Calculated properties

monoclinic Ag₂CdSiSSe₃ in Cm, (0 1 0) slab, film thickness 12.2 Å by HISS -> calculated band gap 2.36 eV
orthorhombic CaLa₂Cu₄Si₄ in Immm, point defect V_La×, supercell size: 33 atoms by hybrid DFT (HSE06) -> density of states within about 0.4 eV of the Fermi level 0.357 states/eV per atom
filled skutterudite ThFe₄P₁₂ by DD-r²SCANH -> calculated widest gap near the Fermi level 0.990 eV, calculated gap between filled and empty levels 0.990 eV
trigonal NbW₃S₇Te in P3m1, point defect Nbᵢ×, 36-atom host supercell, chemical potentials taken from the elemental phases by MACE-MPA-0 (machine-learned potential) (remark: doubtful: it includes the strain energy of another functional's geometry) -> defect formation energy 2.12 eV
Hf2CoSn in P21/m, (100) surface, 5.4 Å film by HSEsol (remark: doubtful: it includes the strain energy of another functional's geometry) -> surface energy 1.54 J/m2
triclinic Co₅RhNi₅ in P1 by hybrid DFT (HSE06) (remark: doubtful: it includes the strain energy of another functional's geometry) -> energy of mixing from Rh6Ni5 and Co6Ni5 in the P-1 structure -7.265 meV/atom
tetragonal YPd₅Si in P4/mmm, point defect Ni_Pd (12-fold site), 1/20 substitution by rMS-RPBEl -> density of states within about 0.4 eV of the Fermi level 0.209 states/eV per atom
Ca5Ag4Zn, (101) film, about 7 Å thick ({510} on the underlying cubic axes), with Li for the outermost Ag by HISS+SOC -> density of states within about 0.2 eV of the Fermi level 0.605 states/eV per atom
elpasolite Cs₂NaTbCl₆ by PBEsol+SOC (remark: doubtful) -> largest spin moment on one atom 5.720 μB, largest orbital moment on one atom, in size 1.335 μB
monoclinic MgNiSi₃ in C2/m, point defect Cu_Ni, 1/10 substitution by DFT-PBEsol -> substitution energy 1.33 eV
orthorhombic NbWSSe₃ in Pmn2₁ by r²SCAN+D3(BJ) -> energy of formation -0.88 eV/atom
NbMo₂Se₆, point defect V_Se× (next to 1 Mo and 2 Nb) in a sheet, supercell size: 27 atoms by BEEF-vdW (remark: doubtful) -> work function 5.55 eV
hexagonal LiAuC₂ in P6̄m2, point defect Cd_Au, 1/12 substitution by DFT (r2SCAN) -> lattice constant a 3.746 Å, lattice constant c 5.202 Å, mean distance from the doped site to its 2 nearest neighbours 2.096 Å, change in volume per atom -1.577 %
MgLuAlO4 in R3m, (11-20) surface, 6.7 Å film by DFT (r2SCAN) -> surface energy 1.27 J/m2
trigonal HfZrSSe₃ in P3̄m1, point defect Sc_Hf, 1/8 substitution by HSE06+D3(BJ) (remark: doubtful: it includes the strain energy of another functional's geometry) -> substitution energy 0.38 eV
monoclinic Ni₄Au₂Si₇ in C2/m, (0 0 1) slab, film thickness 14.9 Å by DFT-PBEsol -> density of states within about 0.2 eV of the Fermi level 0.371 states/eV per atom